Computed values

| Compound | Case | Theory | Remark | Al 2p3/2 core-level shift with respect to the substrate line [eV] |
|---|---|---|---|---|
| bare, unpassivated amorphous Al2O3 | surface Al atom (bonded to 3 O, and to Cl of the adsorbate; 0.2 Å below the adsorbate-free surface's top heavy atom) beside reacted SiCl4 (split into Cl2Si (on O) and 2 × Cl (on Al)), coverage 0.90 × 10¹⁴ cm⁻² | PBEsol ΔSCF on r2SCAN+rVV10 geometries | its lab check passed, but had no case like this; one small patch, and a learned potential made the glass; other products may be lower | 0.62 |